Computed values

compound	symmetry	case	experiment	method	remark	result
Sr₂CuGaO₃S	No. 129	-	-	r2SCAN	-	band center of the strongest IR absorption 313 cm⁻¹; integrated molar absorption coefficient of the strongest IR band 1302 km/mol; ΣI_IR 4659 km/mol; maximum polar LO phonon wavenumber 687 cm⁻¹
LiZnPS₄	No. 82	for T = 300 K	-	r2SCAN	-	a-axis lattice thermal conductivity 4.5 W/(m K); b-direction phonon thermal conductivity k_ph 4.5 W/(m K); c-axis phonon thermal conductivity k_ph 6.0 W/(m K)
NaNbS₂	No. 194	for T = 600 K	-	r2SCAN	-	percentage ratio of third-order to harmonic forces under classical thermal sampling 21; Γ_4ph as a percentage of Γ_total for heat-carrying phonons 13; coherence contribution to lattice thermal conductivity in percent 2
L21 Pd₂ZrIn	-	-	-	r2SCAN	-	main Raman peak position 70 cm⁻¹
Cd4OF6	P42/nmc	-	-	r2SCAN	-	electron polaron coupling constant α 2.42; electron polaron binding energy 112 meV; polaron effective mass m*_p (electron) 0.60 m₀; dimensionless Fröhlich hole–phonon coupling constant 10.3; average longitudinal optical (LO) phonon energy 45 meV
witherite (BaCO₃)	-	-	refractive index = 1.6 (witherite, powder, pigment, direction-averaged), size of the birefringence = 0.148 (witherite, single crystal, at 589 nm)	HSE06	-	electronic dielectric constant 2.62; refractive index n 1.62; Δn 0.146; R (below E_g) 0.056; electronic polarizability α_e 6.38 Å³ per formula unit
Rb₆Au₂I₃Br	No. 12	-	-	r2SCAN	-	valence band edge slope dE_v/dT at room temperature with fixed lattice parameters 1.05 meV/K; zero-point renormalization of the valence band maximum at fixed lattice parameters 133 meV; VBM renormalization at room temperature without thermal expansion 396 meV
SrRh₂B₂	No. 70	-	-	r²SCAN + SOC	The undoped crystal's own electrons and holes change the coefficient by 10 μV/K or more up to 10²¹ per cm³ at 300 K, up to 10²¹ at 600 K and up to 10²¹ at 900 K, and the second set's often at heavier doping and lower temperature too. Those values hang on the overlap, and on giving electrons and holes the same relaxation time. r2SCAN can close a real gap. HSE06 gives these bands no gap	intrinsic c-axis conductivity per unit relaxation time (σ_c/τ) at room temperature 52 ×10¹⁸ per Ω m s; intrinsic c-axis conductivity per unit relaxation time (σ_c/τ) at T = 600 K 61 ×10¹⁸ per Ω m s; intrinsic c-axis conductivity per unit relaxation time (σ_c/τ) at T = 900 K 74 ×10¹⁸ per Ω m s
CdSbS₂Br	No. 12	for T = 300 K	-	r²SCAN+rVV10	-	κ-weighted median phonon group velocity for transport along the most conductive direction 1.4 km s⁻¹; median lifetime of the phonons responsible for heat conduction along the easiest heat-flow direction 3.6 ps
ThZr₂F₁₂	No. 12	conduction electrons	-	r²SCAN + SOC	-	(S²σ/τ)_max at room temperature 4.5 ×10¹⁰ W/(m K² s); (S²σ/τ)_max at T = 600 K 5.0 ×10¹⁰ W/(m K² s); (S²σ/τ)_max at T = 900 K 4.6 ×10¹⁰ W/(m K² s)
SrY₂Si₃O₁₀	No. 2	hole transport	-	r²SCAN + SOC	The holes are so heavy that they may hop rather than move in bands, which the calculation assumes	S at carrier concentration 1e+18 cm⁻³ and T = 300 K 718 μV/K; S at carrier concentration 1e+19 cm⁻³ and T = 300 K 519 μV/K; S at carrier concentration 1e+20 cm⁻³ and T = 300 K 320 μV/K; S at carrier concentration 1e+21 cm⁻³ and T = 300 K 121 μV/K
Sc₂RhCuGa₄	No. 38	-	-	r2SCAN	-	energy below which phonons contribute half of the electrical resistivity at 77 K 13 meV
Ba₂GaSbO₆	No. 225	-	-	r2SCAN	-	average longitudinal optical (LO) phonon energy 64 meV
LuMnO3	Pnma	at 600 K	-	r²SCAN+U	-	percentage ratio of third-order to harmonic forces under classical thermal sampling 21; Γ_4ph as a percentage of Γ_total for heat-carrying phonons 16; coherence contribution to lattice thermal conductivity in percent 26
NaLiNi(PO₄)F	No. 14	-	-	r²SCAN+U and HSE06	-	band center of the strongest IR absorption 999 cm⁻¹; integrated molar absorption coefficient of the strongest IR band 699 km/mol; ΣI_IR 4389 km/mol; maximum polar LO phonon wavenumber 1167 cm⁻¹
Cu3TaSe3S	R3m	holes	-	HSE06 + SOC	-	S at carrier concentration 1e+18 cm⁻³ and T = 300 K 454 μV/K; S at carrier concentration 1e+19 cm⁻³ and T = 300 K 264 μV/K; S at carrier concentration 1e+20 cm⁻³ and T = 300 K 136 μV/K; S at carrier concentration 1e+21 cm⁻³ and T = 300 K 65 μV/K
LiFe(SeO₃)₂	No. 122	-	-	r²SCAN+U and HSE06	-	maximum longitudinal piezoelectric stress coefficient 0.11 C m⁻²; largest longitudinal piezoelectric charge coefficient 2.0 pC/N; max. shear d coefficient 7.1 pC/N; abs(d_h) 0.0 pC/N; largest longitudinal open-circuit electric field per unit uniaxial stress 25.7 mV m/N; largest electromechanical coupling k_t² 0.2 %
NH₄NaPO₃F·H₂O	No. 7	-	-	r²SCAN+rVV10	-	O–H nearest-neighbor distance 0.97 angstrom; N–H nearest-neighbor distance 1.03 angstrom; P–O nearest-neighbor distance 1.51 angstrom; P–F nearest-neighbor distance 1.61 angstrom; Na–O nearest-neighbor distance 2.27 angstrom
SrHfSi2O7	C2	-	-	r2SCAN	-	maximum Pockels coefficient r_max 2.67 pm/V; max. electro-optic FOM (n³r) 14.5 pm/V; largest electro-optic n³r normalised to the permittivity along the field 1.13 pm/V
BaSrF₄	No. 141	hole transport	-	r²SCAN + SOC	The holes are so heavy that they may hop rather than move in bands, which the calculation assumes	S at carrier concentration 1e+18 cm⁻³ and T = 900 K 915 μV/K; S at carrier concentration 1e+19 cm⁻³ and T = 900 K 716 μV/K; S at carrier concentration 1e+20 cm⁻³ and T = 900 K 518 μV/K; S at carrier concentration 1e+21 cm⁻³ and T = 900 K 320 μV/K
Th₃P₄	No. 220	-	-	r2SCAN	-	temperature coefficient of the band gap at room temperature -0.08 meV/K; zero-point renormalization of the band gap -32 meV; band-gap renormalisation ΔE_g at room temperature -45 meV; ΔE_g (0 K → 300 K) -13 meV; Tr(ε_∞)/3 18.70
Rb₇Au₅O₂	No. 71	conduction electrons	-	r²SCAN + SOC	The undoped crystal's own electrons and holes change the coefficient by 10 μV/K or more up to 10¹⁸ per cm³ at 900 K, and the second set's often at heavier doping and lower temperature too. Those values hang on the gap, and on giving electrons and holes the same relaxation time. r2SCAN usually makes a gap too narrow	S at carrier concentration 1e+18 cm⁻³ and T = 300 K -384 μV/K; S at carrier concentration 1e+19 cm⁻³ and T = 300 K -196 μV/K; S at carrier concentration 1e+20 cm⁻³ and T = 300 K -64 μV/K; S at carrier concentration 1e+21 cm⁻³ and T = 300 K -23 μV/K
BaMnAsO₆	No. 149	-	-	r²SCAN+U	-	vibrational Helmholtz free energy at 50 K 67 meV per atom; vibrational Helmholtz free energy at 100 K 66 meV per atom; vibrational Helmholtz free energy at 200 K 56 meV per atom; vibrational Helmholtz free energy at 298 K 39 meV per atom; vibrational Helmholtz free energy at 600 K -49 meV per atom; vibrational Helmholtz free energy at 1000 K -221 meV per atom
Cs₃B₆H₁₂S₄Br	No. 186	-	-	r2SCAN	-	maximum Pockels coefficient r_max 0.46 pm/V; max. electro-optic FOM (n³r) 2.30 pm/V; largest electro-optic n³r normalised to the permittivity along the field 0.44 pm/V